Relaxed structures from a DFT study of CH3OH adsorbed on Ru(10-15) precovered with 1.8 (EtCp) per nm²

They can include metastable forms and reference structures, such as a clean host or a free molecule. Learned potentials proposed many of the starting structures, and made any amorphous part.

A slab (C22H31ORu100), relaxed in rev-vdW-DF2 with the first 50 atoms held:
154
Lattice="14.2115 0 0 -6.4626 11.9131 0 0 0 25" pbc="T T F"
Ru 7.378 0.919 6
Ru 6.086 3.301 6
Ru 4.793 5.684 6
Ru 3.501 8.067 6
Ru 2.208 10.449 6
Ru 0.273 0.148 6.134
Ru -1.02 2.53 6.134
Ru -2.312 4.913 6.134
Ru -3.605 7.296 6.134
Ru -4.897 9.678 6.134
Ru 4.793 1.058 6.803
Ru 3.501 3.441 6.803
Ru 2.208 5.824 6.803
Ru 0.916 8.206 6.803
Ru -0.377 10.589 6.803
Ru 11.899 0.287 6.937
Ru 10.607 2.67 6.937
Ru 9.314 5.053 6.937
Ru 8.022 7.435 6.937
Ru 6.729 9.818 6.937
Ru 2.208 1.198 7.607
Ru 0.916 3.581 7.607
Ru -0.377 5.963 7.607
Ru -1.669 8.346 7.607
Ru -2.962 10.729 7.607
Ru 9.314 0.427 7.741
Ru 8.022 2.81 7.741
Ru 6.729 5.192 7.741
Ru 5.437 7.575 7.741
Ru 4.144 9.957 7.741
Ru -0.377 1.338 8.411
Ru -1.669 3.72 8.411
Ru -2.962 6.103 8.411
Ru -4.254 8.485 8.411
Ru -5.547 10.868 8.411
Ru 6.729 0.567 8.544
Ru 5.437 2.949 8.544
Ru 4.144 5.332 8.544
Ru 2.852 7.714 8.544
Ru 1.559 10.097 8.544
Ru 11.25 1.477 9.214
Ru 9.957 3.86 9.214
Ru 8.665 6.242 9.214
Ru 7.372 8.625 9.214
Ru 6.08 11.008 9.214
Ru 4.144 0.706 9.348
Ru 2.852 3.089 9.348
Ru 1.559 5.471 9.348
Ru 0.267 7.854 9.348
Ru -1.026 10.237 9.348
Ru 8.666 1.616 10.03
Ru 7.379 4.003 10.012
Ru 6.086 6.39 9.999
Ru 4.794 8.766 10.009
Ru 3.5 11.151 10.017
Ru 1.57 0.842 10.126
Ru 0.281 3.235 10.115
Ru -1.011 5.62 10.127
Ru -2.309 7.997 10.115
Ru -3.613 10.379 10.125
Ru 6.083 1.76 10.786
Ru 4.787 4.143 10.79
Ru 3.502 6.53 10.792
Ru 2.204 8.902 10.801
Ru 0.914 11.285 10.772
Ru 13.186 0.996 10.935
Ru 10.585 5.743 10.938
Ru 9.304 8.126 10.946
Ru 11.882 3.352 10.954
Ru 7.999 10.512 10.965
Ru 3.472 1.884 11.639
Ru -0.398 9.029 11.639
Ru -1.731 11.411 11.603
Ru 10.597 1.124 11.713
Ru 9.303 3.508 11.708
Ru 2.191 4.271 11.65
Ru 7.999 5.875 11.714
Ru 0.895 6.666 11.651
Ru 6.708 8.269 11.709
Ru 5.408 10.644 11.72
Ru 0.929 2.042 12.303
Ru -0.419 4.428 12.327
Ru -1.714 6.772 12.326
Ru -2.967 9.177 12.316
Ru -4.293 11.543 12.337
Ru 6.672 3.655 12.456
Ru 5.399 6.011 12.473
Ru 4.087 8.397 12.476
Ru 2.818 10.743 12.467
Ru 8 1.265 12.583
Ru 12.62 2.204 13.148
Ru 11.306 4.604 13.09
Ru 7.394 11.774 13.146
Ru 4.179 3.836 13.223
Ru 2.922 6.186 13.227
Ru 10.015 6.973 13.159
Ru 8.716 9.315 13.153
Ru 0.232 10.939 13.214
Ru 5.421 1.429 13.254
Ru 1.627 8.556 13.269
H -0.574 8.29 14.45
H 6.581 6.258 14.52
H 9.63 3.154 14.692
C 8.432 0.561 14.775
C 7.887 1.889 14.794
H 9.493 0.335 14.886
H 2.163 2.043 14.905
H 8.114 4.021 14.877
O 0.224 8.22 15.039
C 12.713 0.024 15.071
C 12.064 1.341 15.094
C 6.444 1.762 15.118
H -0.135 6.155 15.115
C -4.501 9.182 15.146
C 0.928 11.503 15.129
C 8.654 3.118 15.216
H 1.105 4.292 15.157
C -3.761 7.907 15.154
H 5.706 11.001 15.208
C -0.094 0.235 15.321
C 6.154 0.348 15.27
H 11.007 1.492 15.301
C 9.489 6.843 15.299
C 8.176 7.43 15.317
C 8.31 8.858 15.276
C 0.133 1.65 15.437
C -1.125 2.324 15.355
H -2.715 7.834 15.446
H 5.48 8.335 15.353
H -4.039 10.128 15.43
C 6.899 6.693 15.508
H 9.703 5.832 15.645
H 7.517 9.526 15.603
C 1.468 2.245 15.75
H 5.923 2.54 15.683
H -1.29 3.354 15.667
H 1.14 10.59 15.692
H -5.843 11.421 15.701
C 0.166 6.981 15.778
H -1.196 11.871 15.769
C 1.455 3.738 16.043
H 7.084 5.808 16.142
C 5.746 7.529 16.055
H 1.175 6.795 16.168
H 4.848 6.903 16.172
H 2.47 4.099 16.273
H 1.895 1.682 16.602
H -0.544 7.082 16.615
C 8.858 3.156 16.738
H 0.802 3.983 16.896
H 9.425 4.05 17.041
H 5.993 7.974 17.032
H 9.415 2.271 17.083
H 7.894 3.172 17.269

A slab (C22H31ORu100), relaxed in rev-vdW-DF2 with the first 50 atoms held:
154
Lattice="14.2115 0 0 -6.4626 11.9131 0 0 0 25" pbc="T T F"
Ru 7.378 0.919 6
Ru 6.086 3.301 6
Ru 4.793 5.684 6
Ru 3.501 8.067 6
Ru 2.208 10.449 6
Ru 0.273 0.148 6.134
Ru -1.02 2.53 6.134
Ru -2.312 4.913 6.134
Ru -3.605 7.296 6.134
Ru -4.897 9.678 6.134
Ru 4.793 1.058 6.803
Ru 3.501 3.441 6.803
Ru 2.208 5.824 6.803
Ru 0.916 8.206 6.803
Ru -0.377 10.589 6.803
Ru 11.899 0.287 6.937
Ru 10.607 2.67 6.937
Ru 9.314 5.053 6.937
Ru 8.022 7.435 6.937
Ru 6.729 9.818 6.937
Ru 2.208 1.198 7.607
Ru 0.916 3.581 7.607
Ru -0.377 5.963 7.607
Ru -1.669 8.346 7.607
Ru -2.962 10.729 7.607
Ru 9.314 0.427 7.741
Ru 8.022 2.81 7.741
Ru 6.729 5.192 7.741
Ru 5.437 7.575 7.741
Ru 4.144 9.957 7.741
Ru -0.377 1.338 8.411
Ru -1.669 3.72 8.411
Ru -2.962 6.103 8.411
Ru -4.254 8.485 8.411
Ru -5.547 10.868 8.411
Ru 6.729 0.567 8.544
Ru 5.437 2.949 8.544
Ru 4.144 5.332 8.544
Ru 2.852 7.714 8.544
Ru 1.559 10.097 8.544
Ru 11.25 1.477 9.214
Ru 9.957 3.86 9.214
Ru 8.665 6.242 9.214
Ru 7.372 8.625 9.214
Ru 6.08 11.008 9.214
Ru 4.144 0.706 9.348
Ru 2.852 3.089 9.348
Ru 1.559 5.471 9.348
Ru 0.267 7.854 9.348
Ru -1.026 10.237 9.348
Ru 8.67 1.619 10.005
Ru 7.371 4 10.02
Ru 6.083 6.388 10.008
Ru 4.793 8.773 10.011
Ru 3.506 11.148 10.01
Ru 1.566 0.848 10.127
Ru 0.277 3.228 10.116
Ru -1.013 5.619 10.13
Ru -2.305 7.993 10.131
Ru -3.604 10.382 10.118
Ru 6.084 1.761 10.785
Ru 4.785 4.148 10.773
Ru 3.495 6.528 10.792
Ru 2.205 8.904 10.8
Ru 0.912 11.287 10.789
Ru 11.89 3.365 10.934
Ru 10.587 5.743 10.949
Ru 9.312 8.136 10.932
Ru 13.173 0.988 10.95
Ru 8.01 10.502 10.971
Ru 3.454 1.869 11.605
Ru 2.183 4.264 11.634
Ru -1.7 11.417 11.64
Ru 10.579 1.116 11.716
Ru 9.29 3.507 11.699
Ru 8.005 5.88 11.699
Ru 0.899 6.657 11.655
Ru 6.713 8.261 11.72
Ru -0.395 9.039 11.652
Ru 5.418 10.646 11.723
Ru 0.897 2.006 12.327
Ru -0.377 4.421 12.313
Ru -1.712 6.777 12.338
Ru -2.958 9.19 12.313
Ru -4.296 11.566 12.335
Ru 8 1.213 12.454
Ru 5.378 6.042 12.461
Ru 4.088 8.392 12.473
Ru 2.799 10.769 12.473
Ru 6.702 3.648 12.553
Ru 11.335 4.539 13.14
Ru 9.974 6.997 13.131
Ru 7.423 11.742 13.097
Ru 12.591 2.204 13.158
Ru 4.112 3.784 13.235
Ru 2.901 6.206 13.224
Ru 8.715 9.331 13.169
Ru 0.323 10.972 13.221
Ru 5.454 1.394 13.251
Ru 1.629 8.602 13.273
H -0.568 7.997 14.395
C 7.152 3.259 14.727
H 8.234 3.288 14.844
C 6.31 4.418 14.751
H 6.678 5.44 14.857
H 10.191 1.61 14.988
C 11.036 2.296 15.023
C 8.92 6.972 15.027
H 6.873 7.946 14.964
C 7.955 8.075 14.982
O 0.208 8.181 14.994
H -2.296 9.961 15.043
H 4.841 11.225 14.951
C 6.328 2.088 15.093
C 10.913 3.753 15.105
H 13.735 0.2 15.192
C -1.042 3.109 15.179
C 4.948 4.04 15.168
C -1.953 4.269 15.164
H -3.928 11.856 15.242
C 12.39 1.903 15.294
C 4.97 2.576 15.259
H 8.646 5.944 15.267
H 0.567 6.129 15.258
C -3.996 7.564 15.261
H 0.019 3.176 15.423
C -4.179 9.003 15.399
C 8.633 9.284 15.361
H 10.029 4.252 15.509
H 6.737 1.242 15.649
H 2.172 4.205 15.574
H -1.668 5.237 15.572
H 4.053 5.918 15.692
H -3.127 7.051 15.676
H 8.168 10.197 15.723
C 12.866 0.573 15.814
H 4.188 2.013 15.765
C -3.084 9.932 15.823
C 0.452 7.05 15.853
C 5.324 11.412 15.923
C 4.156 4.903 16.13
C -3.526 11.355 16.141
H 5.753 10.46 16.269
H 1.385 7.26 16.39
H 3.792 0.029 16.503
C 2.779 4.343 16.485
H -0.373 6.944 16.576
H 4.549 11.715 16.643
H -2.593 9.483 16.708
H 13.341 0.736 16.801
H -4.303 11.374 16.923
H 2.858 3.368 16.99
H 4.748 5.033 17.059
H 2.241 5.021 17.163

A slab (C22H31ORu100), relaxed in rev-vdW-DF2 with the first 50 atoms held:
154
Lattice="14.2115 0 0 -6.4626 11.9131 0 0 0 25" pbc="T T F"
Ru 7.378 0.919 6
Ru 6.086 3.301 6
Ru 4.793 5.684 6
Ru 3.501 8.067 6
Ru 2.208 10.449 6
Ru 0.273 0.148 6.134
Ru -1.02 2.53 6.134
Ru -2.312 4.913 6.134
Ru -3.605 7.296 6.134
Ru -4.897 9.678 6.134
Ru 4.793 1.058 6.803
Ru 3.501 3.441 6.803
Ru 2.208 5.824 6.803
Ru 0.916 8.206 6.803
Ru -0.377 10.589 6.803
Ru 11.899 0.287 6.937
Ru 10.607 2.67 6.937
Ru 9.314 5.053 6.937
Ru 8.022 7.435 6.937
Ru 6.729 9.818 6.937
Ru 2.208 1.198 7.607
Ru 0.916 3.581 7.607
Ru -0.377 5.963 7.607
Ru -1.669 8.346 7.607
Ru -2.962 10.729 7.607
Ru 9.314 0.427 7.741
Ru 8.022 2.81 7.741
Ru 6.729 5.192 7.741
Ru 5.437 7.575 7.741
Ru 4.144 9.957 7.741
Ru -0.377 1.338 8.411
Ru -1.669 3.72 8.411
Ru -2.962 6.103 8.411
Ru -4.254 8.485 8.411
Ru -5.547 10.868 8.411
Ru 6.729 0.567 8.544
Ru 5.437 2.949 8.544
Ru 4.144 5.332 8.544
Ru 2.852 7.714 8.544
Ru 1.559 10.097 8.544
Ru 11.25 1.477 9.214
Ru 9.957 3.86 9.214
Ru 8.665 6.242 9.214
Ru 7.372 8.625 9.214
Ru 6.08 11.008 9.214
Ru 4.144 0.706 9.348
Ru 2.852 3.089 9.348
Ru 1.559 5.471 9.348
Ru 0.267 7.854 9.348
Ru -1.026 10.237 9.348
Ru 8.672 1.622 10.01
Ru 7.372 4 10.032
Ru 6.088 6.387 10.011
Ru 4.793 8.771 10.007
Ru 3.501 11.147 10.005
Ru 1.562 0.842 10.127
Ru 0.275 3.23 10.114
Ru -1.01 5.616 10.127
Ru -2.303 7.999 10.113
Ru -3.607 10.386 10.127
Ru 6.085 1.76 10.787
Ru 4.787 4.144 10.774
Ru 3.497 6.527 10.789
Ru 2.204 8.906 10.803
Ru 0.912 11.286 10.791
Ru 13.176 0.985 10.944
Ru 11.879 3.358 10.945
Ru 10.58 5.748 10.944
Ru 9.318 8.13 10.935
Ru 8.003 10.504 10.969
Ru 3.452 1.866 11.604
Ru 2.174 4.268 11.633
Ru 0.902 6.657 11.646
Ru -1.702 11.416 11.638
Ru 10.579 1.125 11.713
Ru 9.303 3.503 11.711
Ru 8.005 5.889 11.714
Ru 6.711 8.264 11.719
Ru -0.388 9.035 11.658
Ru 5.413 10.639 11.713
Ru 0.903 2.037 12.313
Ru -0.424 4.418 12.328
Ru -1.701 6.765 12.322
Ru -2.948 9.19 12.302
Ru -4.296 11.555 12.338
Ru 7.998 1.216 12.457
Ru 5.381 6.038 12.461
Ru 4.099 8.39 12.472
Ru 2.798 10.768 12.478
Ru 6.712 3.637 12.586
Ru 12.597 2.218 13.15
Ru 11.311 4.594 13.088
Ru 10.009 6.986 13.144
Ru 4.107 3.782 13.225
Ru 2.91 6.202 13.217
Ru 8.737 9.308 13.15
Ru 0.315 10.962 13.223
Ru 7.393 11.766 13.154
Ru 5.445 1.388 13.254
Ru 1.635 8.584 13.28
H -0.343 7.434 14.382
H 3.663 11.767 14.576
H 9.174 3.982 14.701
C 7.166 3.206 14.795
C 6.352 4.388 14.775
H -1.837 9.468 14.778
H 9.079 2.237 14.878
H 6.742 5.401 14.884
O 0.363 7.774 15.002
C 0.106 0.805 15.123
C -0.538 2.132 15.119
C 6.27 2.066 15.118
C 4.97 4.049 15.136
H 1.177 5.836 15.143
C 8.964 7.016 15.088
C 8.22 8.282 15.077
C 8.613 3.179 15.22
H 7.139 8.343 15.215
C 12.01 0.512 15.333
C 12.257 1.929 15.302
C 4.926 2.598 15.27
H 8.51 6.049 15.29
C -3.863 7.33 15.337
C -5.044 9.336 15.343
H -3.11 11.533 15.291
C 6.807 11.738 15.282
H 1.151 0.665 15.404
H -0.004 3.052 15.356
C -3.739 8.756 15.434
H 4.791 9.685 15.36
C 4.224 11.777 15.547
H 6.924 10.714 15.627
H 6.639 1.209 15.689
H 11.544 2.676 15.651
H 4.349 4.725 15.73
H -3.096 6.634 15.674
C -2.47 9.497 15.695
H -5.266 10.339 15.693
H 4.116 2.068 15.77
C 0.848 6.673 15.792
C 4.285 10.349 16.08
C -2.649 10.954 16.11
H 10.077 0.506 16.209
H 3.266 9.954 16.215
H -1.671 11.41 16.322
H 1.696 7.048 16.377
H -1.881 8.939 16.445
H 0.053 6.317 16.467
C 8.754 3.323 16.742
H 9.812 3.305 17.047
H 4.812 10.294 17.045
H -3.275 11.049 17.011
H 8.319 4.272 17.09
H 8.238 2.506 17.27

A slab (C22H31ORu100), relaxed in rev-vdW-DF2 with the first 50 atoms held:
154
Lattice="14.2115 0 0 -6.4626 11.9131 0 0 0 25" pbc="T T F"
Ru 7.378 0.919 6
Ru 6.086 3.301 6
Ru 4.793 5.684 6
Ru 3.501 8.067 6
Ru 2.208 10.449 6
Ru 0.273 0.148 6.134
Ru -1.02 2.53 6.134
Ru -2.312 4.913 6.134
Ru -3.605 7.296 6.134
Ru -4.897 9.678 6.134
Ru 4.793 1.058 6.803
Ru 3.501 3.441 6.803
Ru 2.208 5.824 6.803
Ru 0.916 8.206 6.803
Ru -0.377 10.589 6.803
Ru 11.899 0.287 6.937
Ru 10.607 2.67 6.937
Ru 9.314 5.053 6.937
Ru 8.022 7.435 6.937
Ru 6.729 9.818 6.937
Ru 2.208 1.198 7.607
Ru 0.916 3.581 7.607
Ru -0.377 5.963 7.607
Ru -1.669 8.346 7.607
Ru -2.962 10.729 7.607
Ru 9.314 0.427 7.741
Ru 8.022 2.81 7.741
Ru 6.729 5.192 7.741
Ru 5.437 7.575 7.741
Ru 4.144 9.957 7.741
Ru -0.377 1.338 8.411
Ru -1.669 3.72 8.411
Ru -2.962 6.103 8.411
Ru -4.254 8.485 8.411
Ru -5.547 10.868 8.411
Ru 6.729 0.567 8.544
Ru 5.437 2.949 8.544
Ru 4.144 5.332 8.544
Ru 2.852 7.714 8.544
Ru 1.559 10.097 8.544
Ru 11.25 1.477 9.214
Ru 9.957 3.86 9.214
Ru 8.665 6.242 9.214
Ru 7.372 8.625 9.214
Ru 6.08 11.008 9.214
Ru 4.144 0.706 9.348
Ru 2.852 3.089 9.348
Ru 1.559 5.471 9.348
Ru 0.267 7.854 9.348
Ru -1.026 10.237 9.348
Ru 8.674 1.623 10.011
Ru 7.375 4.001 10.025
Ru 6.086 6.387 10.011
Ru 4.792 8.771 10.008
Ru 3.502 11.149 10.005
Ru 1.563 0.842 10.128
Ru 0.275 3.231 10.115
Ru -1.01 5.615 10.126
Ru -2.304 7.998 10.114
Ru -3.607 10.386 10.127
Ru 6.084 1.761 10.787
Ru 4.783 4.149 10.768
Ru 3.496 6.529 10.79
Ru 2.204 8.903 10.802
Ru 0.911 11.285 10.791
Ru 13.178 0.983 10.945
Ru 11.882 3.355 10.944
Ru 10.58 5.748 10.943
Ru 9.319 8.13 10.934
Ru 8.005 10.503 10.969
Ru 3.453 1.866 11.61
Ru 2.176 4.266 11.636
Ru 0.9 6.657 11.65
Ru -1.702 11.416 11.64
Ru 10.579 1.124 11.714
Ru 9.301 3.501 11.723
Ru 8.005 5.888 11.71
Ru 6.711 8.262 11.717
Ru -0.389 9.037 11.656
Ru 5.416 10.637 11.711
Ru 0.902 2.038 12.315
Ru -0.425 4.418 12.329
Ru -1.705 6.762 12.324
Ru -2.949 9.187 12.305
Ru -4.296 11.553 12.34
Ru 8 1.217 12.455
Ru 6.693 3.643 12.546
Ru 5.379 6.043 12.465
Ru 4.096 8.388 12.471
Ru 2.802 10.768 12.478
Ru 11.303 4.589 13.083
Ru 10.001 6.98 13.142
Ru 12.589 2.212 13.152
Ru 4.1 3.773 13.23
Ru 2.9 6.205 13.222
Ru 8.726 9.302 13.15
Ru 0.317 10.967 13.222
Ru 7.398 11.769 13.153
Ru 5.461 1.395 13.261
Ru 1.635 8.591 13.279
H -0.485 7.729 14.337
H 3.905 11.267 14.534
C 7.111 3.374 14.725
C 6.183 4.467 14.767
H -1.926 9.494 14.818
H 8.188 3.492 14.852
H 6.475 5.517 14.856
O 0.263 7.947 14.964
C 0.075 0.805 15.133
C -0.568 2.133 15.135
C 6.37 2.146 15.088
H 0.765 5.913 15.092
C 8.925 6.973 15.067
C 8.162 8.228 15.051
H 9.316 1.501 15.213
C 4.861 3.991 15.195
H 8.482 5.994 15.245
H 7.077 8.274 15.156
C 11.973 0.524 15.304
C 12.225 1.935 15.307
C 4.989 2.532 15.277
C -3.911 7.31 15.342
H -3.231 11.527 15.32
C 6.769 11.74 15.258
H 1.115 0.661 15.428
H -0.037 3.05 15.385
C 9.084 9.295 15.351
C -3.815 8.738 15.455
C 4.208 11.752 15.501
H 6.838 1.319 15.621
H 11.51 2.687 15.639
H 2.095 3.908 15.569
H 6.861 10.714 15.613
H 3.815 5.793 15.712
H -3.136 6.625 15.683
C 0.57 6.78 15.748
C -2.563 9.504 15.731
H -5.373 10.29 15.71
H 4.255 1.91 15.789
C 9.532 0.73 15.971
H 8.621 0.13 16.108
C -2.769 10.957 16.145
C 3.996 4.787 16.15
H 4.358 10.898 16.186
H 1.465 7.019 16.334
H -0.271 6.551 16.425
H -1.8 11.427 16.365
C 2.67 4.108 16.489
H -1.97 8.957 16.486
H 9.766 1.231 16.924
H 2.829 3.149 17.005
H -3.407 11.044 17.039
H 4.567 4.965 17.084
H 2.06 4.737 17.153
